Computed values

formula	space group	functional	G [GPa]	Young's modulus of elasticity [GPa]
MoMn3N4	I-42m	DFT (r2SCAN)	51	136